Calculations on the etch step (*Si)(*SiH)2SiI + I(g) → (*SiH)2SiI2 + *Si• (I• breaking the Si-Si back bond) on H-terminated Si(110) with one H per top-layer Si atom (1.25 nm² surface cell) with RPBE//r²SCAN+rVV10 (remark: r2SCAN+rVV10 missed its lab check on barriers; semilocal DFT tends to lower or remove radicals' barriers; without the halogen atom's spin-orbit coupling) yield a transition-state energy vs. reactants at infinite separation of 0.63 eV.

With r²SCAN+rVV10, we obtain for the etch step (*N)3SiF + HCl(g) → (*N)2SiClF + *NH (HCl breaking the Si-N back bond) on a-Si$_3$N$_4$ surface at coverages of 4.3 nm⁻² for NH$_2$ and 4.3 nm⁻² for NH (site: Si, initial bonds: F 1.60 Å, N 1.73 Å, N 1.76 Å, N 1.78 Å, bond broken: 1.73 Å, cell area: 1.16 nm²) (remark: this method missed its lab check on barriers; a higher saddle may lie on the way; a lower path may exist; its edge-sharing tetrahedra may be unusually reactive; one patch of a glass that a learned potential made; one site of one small amorphous model; the surface is metastable, as it has a lower form) a relative TS energy (separated reactants = 0) of 0.53 eV.